Calculations on the (101) surface of BaAl2Si2 (I4/mmm) (12.0 Å film) with HSE06 yield a work function of 4.19 eV.

With r2SCAN, we obtain for a thin (10-10)-oriented layer of Ti3In (around 10 angstroms thick, outermost indium swapped out for aluminum) a magnetic moment of 0.51 μB per atom.

With r2SCAN+D3(BJ), we obtain for LaGeI (P-3m1) a calculated band gap of 0.00 eV.

With HSE06, we obtain for Al6As5N (P31m, #157) (remark: doubtful: it includes the strain energy of another functional's geometry) an energy of mixing from AlN and AlAs in the P63mc structure of 109.5 meV/atom.

Calculations on a two-dimensional (2D) nanosheet of NaOsOCl4 (C2/m, #12) (thickness 1 layer) with rev-vdW-DF2 yield a density of states within about 0.2 eV of the Fermi level of 0.759 states/eV per atom.

Calculations on ordered Hf0.5Ti0.5NiSi0.75Ge0.25 (Cm, #8) with SevenNet-l3i5 (machine-learned potential) yield a formation energy of -0.75 eV per atom.

Calculations on Al replacing Cu (Al(Cu)) in CuPbF6 (P-1, #2) (1 out of 4) with PET-OMat-S (machine-learned potential) yield a substitution energy of -8.08 eV.

With WC, we obtain for a (100) slab of RbSrCl2Br (P4/mbm, #127) (11.4 Å thick layer) (remark: doubtful: it includes the strain energy of another functional's geometry) a surface energy of 0.26 J/m².